{"formula": "dissociation of an isolated WOI molecule into WI and O⁻ upon capture of a free electron", "xc": "r2SCAN-D4//ωB97X-D3(BJ)", "remark": "not checked against measurements", "E_th (thermochemical, 0 K) [eV]": 6.10}
{"formula": "gas-phase dissociative ionization e⁻ + GeH3Me → GeH2Me + H⁺ + 2 e⁻", "xc": "CCSD(T)//ωB97X-D3(BJ)", "remark": "not checked against measurements", "E_th (thermochemical, 0 K) [eV]": 17.23}
{"formula": "gas-phase ion-pair formation e⁻ + GeHEt2 → GeEt2⁺ + H⁻ + e⁻", "xc": "B2GP-PLYP-D3(BJ)//ωB97X-D3(BJ)", "remark": "not checked against measurements", "E_th (thermochemical, 0 K) [eV]": 9.30}
{"formula": "Cl⁺ fragment ion production via e⁻ + TiCl₃I → TiCl₂I + Cl⁺ + 2e⁻ in the gas phase", "xc": "PBE0-D3(BJ)//ωB97X-D3(BJ)", "remark": "not checked against measurements", "E_th (thermochemical, 0 K) [eV]": 16.78}
{"formula": "gas-phase dissociative ionization e⁻ + acnac → CH3C(O)CHC(CH3)NCH2 + H⁺ + 2 e⁻", "case": "parent molecule: the neutral radical of the 4-methylamino-3-penten-2-onato ligand", "xc": "ωB97M-V//ωB97X-D3(BJ)", "remark": "not checked against measurements", "E_th (thermochemical, 0 K) [eV]": 15.38}
{"formula": "gas-phase dissociative electron attachment e⁻ + MoCpCl(CO) → MoCl(CO) + Cp⁻", "xc": "PBE0-D3(BJ)//ωB97X-D3(BJ)", "remark": "not checked against measurements", "E_th (thermochemical, 0 K) [eV]": 1.99}
{"formula": "gas-phase dissociative electron attachment e⁻ + GaMeI → GaI + CH3⁻", "xc": "CCSD(T)//ωB97X-D3(BJ)", "remark": "not checked against measurements", "E_th (thermochemical, 0 K) [eV]": 0.85}
{"formula": "gas-phase dissociative ionization e⁻ + AlMePh → AlMe + Ph⁺ + 2 e⁻", "xc": "r2SCAN-D4//ωB97X-D3(BJ)", "remark": "not checked against measurements", "E_th (thermochemical, 0 K) [eV]": 10.65}
{"formula": "gas-phase ion-pair formation e⁻ + InCl3(OMe2) → InCl3⁻ + Me2O⁺ + e⁻", "xc": "PBE0-D3(BJ)//ωB97X-D3(BJ)", "remark": "not checked against measurements", "E_th (thermochemical, 0 K) [eV]": 8.11}
{"formula": "dissociation of an isolated SF₂Cl molecule into SF₂ and Cl⁻ upon capture of a free electron", "xc": "CCSD(T)//ωB97X-D3(BJ)", "remark": "not checked against measurements", "E_th (thermochemical, 0 K) [eV]": -2.57}
{"formula": "H⁺ fragment ion production via e⁻ + P(O)H → PO + H⁺ + 2e⁻ in the gas phase", "xc": "CCSD(T)//ωB97X-D3(BJ)", "remark": "not checked against measurements", "E_th (thermochemical, 0 K) [eV]": 16.39}
{"formula": "H atom elimination from SbH₂I upon gas-phase electron capture to leave the SbHI⁻ anion", "xc": "r2SCAN-D4//ωB97X-D3(BJ)", "remark": "not checked against measurements", "E_th (thermochemical, 0 K) [eV]": 0.89}